TiZrCN (space group R3m), -1.6% uniaxial strain along [1-100] / PBEsol+DMFT / highest long-lived on-site d-electron moment in the paramagnetic (PM) phase 0.064 μB / largest instantaneous d-shell moment m_inst 1.470 μB / quasiparticle mass enhancement 1/Z 1.076
rhombohedral AlRuLa2O6 (space group R-3) / r2SCAN / crystallographic density D_x 7.133 g/cc / ⟨d_NN⟩ 2.017 Å / unit-cell edge length a 5.556 Å / unit-cell edge length c 13.11 Å / La-site bond length averaged over the 6 nearest neighbours 2.566 Å
triclinic C6F8O4 (space group P-1) / r²SCAN+D3(BJ) (remark: doubtful) / electron band mass 5.34 m_0
orthorhombic PtCoMnHf (space group Pmmm), +0.5% biaxial strain in the (001) plane / PBEsol / atomic volume 14.4 Å^3/atom